gaseous Al(acac), name: (acetylacetonato)aluminium by ωB97X-D3(BJ) → zero-point energy 3.093 eV